| compound | space group | functional | remark | result |
|---|---|---|---|---|
| TiSi₃C₄ | #156 | MACE-MPA-0 (machine-learned potential) | - | formation energy -0.18 eV atom⁻¹ |
| GaAlO₃ | #146 | DFT (LDA) | doubtful: it includes the strain energy of another functional's geometry | formation energy -2.73 eV atom⁻¹ |
| InAl3P2As2 | Fmm2 | DFT-PBEsol | - | calculated bandgap 1.20 eV |
| Cs₂LiBiBr₆ | #225 | PBE0@PBE | - | calculated bandgap 4.38 eV |